DFT results

1. V<sub>2</sub>O in P-3m1: LDA (remark: without LO-TO splitting) top optical phonon 525 cm-1
2. CsK4CuO2Se in P4/mmm, +0.75% uniaxial strain along [001]: PBEsol (remark: without LO-TO splitting) top optical phonon 624 cm-1